Calculated properties

crystal; symmetry; case; method; remark; principal ¹⁷⁷Hf hyperfine value (smallest in size) [MHz]; principal ¹⁷⁷Hf hyperfine value (middle in size) [MHz]; principal ¹⁷⁷Hf hyperfine value (largest in size) [MHz]
baddeleyite-type hafnium(IV) oxide; -; Ti–Ca complex (Ti_Hf–Ca_Hf), charge -1, spin 1/2, about C1 symmetry, nucleus: Hf with 7 O at 2.04 to 2.21 Å, 2.17 Å from the atom with the most spin; DFT-HSE06; "this charge is never the stable one; the isotropic part lacks core polarization"; -9.93; -10.1; -11.6
ordered Hf0.5Zr0.5O2; Pc; W–La complex (W_Hf–La_Zr), polar orthorhombic phase, Hf and Zr in alternate (001) planes, charge -2, spin 3/2, about C1 symmetry, nucleus: Hf with 7 O at 2.04 to 2.25 Å, 3.41 Å from the atom with the most spin; DFT-HSE06; "hardly checked against measurements for such a metal; the isotropic part lacks core polarization"; 3.58; 3.88; 4.25